First-principles data

Crystal, Symmetry, Case, Method, Remark, Result, observed
Y3AgZn2, No. 123, -, PET-OMAD-S (machine-learned potential), without LO-TO splitting, top zone-centre optical mode 147 cm^-1, -
TiCo3Al2 (010) surface, No. 65, 18.3 Å film, BEEF-vdW, doubtful, work function Φ 4.88 eV, -
PbSiC2, No. 38, -, PET-MAD-S 1.6 (machine-learned potential), -, mean atomic volume 15.7 Å³ per atom, -
La2AuGe, P4/mmm, "(110) surface, 7.7 Å film", BEEF-vdW, -, work function Φ 3.58 eV, -
RuIrCu, P4/nmm, "(110) surface, 7.6 Å film", HSE06, -, work function Φ 4.98 eV, -
HfMo2O8, -, "neutral Mo vacancy in a sheet, 33-atom cell", r2SCAN, doubtful, ionisation energy 8.18 eV, -
Hf2TaSe6, -, "neutral antisite Hf on the Ta sublattice in a sheet, 36-atom cell", r2SCAN, -, height difference Δz between the highest and lowest atoms 3.189 Å; mean radial displacement of the defect's first coordination shell (positive outward) 0.054 Å; maximum change in position of a host atom 0.061 Å, -
BaAg3In, No. 107, -, PBEsol, -, mean atomic volume 25.1 Å³ per atom, -
BaPtGa3 (100) surface, No. 107, 8.9 Å film, HSE06, doubtful: it includes the strain energy of another functional's geometry, surface formation energy 0.81 J/m², -
Y5Ru2O12, No. 12, -, HISS, "doubtful: differences from other cells or methods may come from unequal k-meshes, smearings or other settings", largest atomic spin magnetic moment 1.463 Bohr magnetons, -
SrPdGa2 (11-20) surface, No. 166, 8.6 Å film, PBEsol, -, surface formation energy 0.98 J/m², -
Nb12InSb3, Pmmm, "neutral Nb vacancy (site 3 of 5), 32-atom cell, from the pure elements", PBEsol, -, formation enthalpy 2.26 eV, -
Pd3Ag, No. 65, "neutral Ag vacancy, 32-atom cell", PBEsol, -, N(E) within ~0.4 eV of E_F 1.157 states/eV per atom, -
D019 MoIr3, -, "Sb dopant on a Mo site, 1 in 6", HSE06, -, energy of substitution 1.59 eV, -
WTiMo2S8, No. 156, "neutral antisite W on the Mo sublattice (site 2 of 2), 36-atom cell, from the pure elements", rVV10, -, formation enthalpy 0.18 eV, -
Cs2PbZn2S4 (010) surface, No. 12, 8.1 Å film, MACE-MPA-0 (machine-learned potential), -, surface formation energy 0.27 J/m², -
Ni3In, P63/mmc, "Bi substituting for Ni, 1 in 18", PBEsol+DMFT, -, largest local d moment surviving at long times in the paramagnet 0.157 Bohr magnetons; highest instantaneous on-site magnetic moment of the d electrons 1.002 Bohr magnetons, -
MgPb3S3Se (010) surface, No. 8, 4.1 Å film, r²SCAN+rVV10, -, ionisation energy 5.21 eV, -
FeSi-type RuGe, -, -, r2SCAN, -, length of lattice vector a 4.857 Å; calculated density 10.07 g/cc; average nearest-neighbour interatomic distance 2.450 Å; mean nearest-neighbour (NN) distance of ruthenium for a coordination number of 13 2.779 Å, a = 4.85 Å (cubic)
Rb2NaRhCl6 (10-10) surface, No. 164, 12.0 Å film, HSE06, -, surface formation energy 0.10 J/m², -
Ba2Sc2Sb2P (100) surface, No. 139, 12.3 Å film, HSEsol, -, theoretical bandgap energy 0.00 eV, -
W4PtCuAl10, No. 139, -, SOGGA, -, formation enthalpy -0.12 eV per atom, -
Cu3AsS3Se, No. 8, -, r2SCAN, -, length of lattice vector a 7.572 Å; unit-cell edge length b 7.510 Å; c 6.506 Å, -
Ca2Rh3Al, No. 166, "In dopant on an Al site, 1 in 4", r2SCAN, -, N(E) within ~0.4 eV of E_F 0.607 states/eV per atom, -